DFT results

Crystal & Symmetry & System & Method & Result & experimental value \\
\hline
LaSc2NC2 & P-3m1 & - & DFT (PBEsol) & average DOS within approximately ±0.2 eV of the Fermi level 0.956 states/eV per atom & - \\
Fe$_3$Si & Fm$\bar{3}$m, no. 225 & -2.4% [001] uniaxial strain & LDA (VWN) & average DOS within approximately ±0.2 eV of the Fermi level 0.942 states/eV per atom; avg. Fermi velocity v$_F$ 2.155 10⁵ m/s; degree of spin polarisation around E$_F$ 5.36 %; largest single-site spin moment (m$_{max}$) 2.482 μB & unstrained Fe3Si (DO3, Fm-3m): ordered moment = 2.3 μB (for Fe, B site, neutron diffraction) \\
ZrTa$_2$C & Cmmm, no. 65 & +1% isotropic strain within the (001) plane & DFT (PBEsol) & average DOS within approximately ±0.2 eV of the Fermi level 0.509 states/eV per atom; avg. Fermi velocity v$_F$ 3.561 10⁵ m/s; strain energy per atom 4.365 meV atom⁻¹; mean in-plane stress (negative in compression) 4.296 GPa & - \\
Ti$_4$N & Cmmm, no. 65 & - & SCAN+rVV10 & average DOS within approximately ±0.2 eV of the Fermi level 0.609 states/eV per atom & - \\
PbIrF$_6$ & R$\bar{3}$, no. 148 & - & DFT-LDA & average DOS within approximately ±0.2 eV of the Fermi level 0.906 states/eV per atom; degree of spin polarisation around E$_F$ -84.85 %; largest single-site spin moment (m$_{max}$) 0.686 μB & - \\
YTaAs & I4/mmm & - & optB88-vdW & average DOS within approximately ±0.2 eV of the Fermi level 0.655 states/eV per atom & - \\
IrGa$_2$ & Immm, no. 71 & using the IrAl$_2$ cell parameters & DFT-LDA & average DOS within approximately ±0.2 eV of the Fermi level 0.229 states/eV per atom; avg. Fermi velocity v$_F$ 7.065 10⁵ m/s & - \\
ZrZn & P4/mmm, no. 123 & - & r2SCAN+D3(BJ) & average DOS within approximately ±0.2 eV of the Fermi level 0.234 states/eV per atom & - \\